Calculated properties

Hf5Nb3C8 in P4mm by PW91 (remark: doubtful: it includes the strain energy of another functional's geometry) → energy difference ΔE with respect to the P4/mmm arrangement having 17% dissimilar-atom pairs -3.378 meV per atom